The Al_Ge defect (site 2 of 2) in MnFe2Ge3 (Cmmm, #65) (substituted fraction x = 1/18) was studied in DFT (r2SCAN), where its density of electronic states g(E) within roughly 0.4 eV on either side of the Fermi level equals 0.510 states/eV per atom, its degree of spin polarisation around E_F equals 11.64 %, its M_tot per cell equals 37.7 μ_B and its maximum site-projected spin moment equals 2.729 μ_B. Within hybrid DFT (HSE06), LaCr2Si2C (P4/mmm, #123) (remark: doubtful: a missing or small moment may come from starting with too little spin, or none) is found to have a density of electronic states g(E) within roughly 0.4 eV on either side of the Fermi level of 0.356 states/eV per atom. Al3In9P2Sb10 (Cm, #8) was studied in BEEF-vdW (remark: doubtful: it includes the strain energy of another functional's geometry), where its formation energy equals -0.11 eV/atom. Y2CoSi2(010) surface (C2/m, #12) (4.1 Å slab) was studied in DFT (r2SCAN), where its surface energy σ equals 1.67 J/m2. Within hybrid DFT (HSE06), the F_N defect (site 1 of 2) in β-NaFeO2-type zinc germanium nitride (substituted fraction x = 1/16) is found to have a computed widest gap in the density of states around E_F of 3.091 eV and a computed occupied-unoccupied gap of 3.091 eV. In experiments on undoped ZnGeN2 (orthorhombic, Pna21), the band gap is 3.3 eV (direct). Within hybrid DFT (HSE06), HfNbC (Cm, #8) is found to have a mean atomic volume of 15.0 Å^3/atom. The Ge_Sn defect in AuIn3SnSb (Pmm2, #25) (substituted fraction x = 1/4) was studied in OFR2 (remark: doubtful: it includes the strain energy of another functional's geometry), where its substitution energy E_sub equals 0.15 eV. LaCu2GaGe (P4/nmm, #129) was studied in DFT (r2SCAN), where its density of electronic states g(E) within roughly 0.4 eV on either side of the Fermi level equals 0.404 states/eV per atom. C substituting for Se in Sb2Se2Te (R-3m) (1 in 14) was studied in HSE06+D3(BJ), where its computed widest gap in the density of states around E_F equals 0.741 eV. Within PET-OMat-S (machine-learned potential), Ni6Pd2Sn3Sb (Pmm2, #25) is found to have a bulk modulus of 124 GPa. Within r²SCAN+SOC, the Ga_Au^{×} defect in Y3Au2Ga (P4/mmm, #123) (24-atom simulation cell) is found to have a density of electronic states g(E) within roughly 0.4 eV on either side of the Fermi level of 0.551 states/eV per atom. CaLa2Zn(110) surface (P4mm, #99) (12.9 Å slab) was studied in rev-vdW-DF2, where its density of electronic states g(E) within roughly 0.2 eV on either side of the Fermi level equals 1.138 states/eV per atom.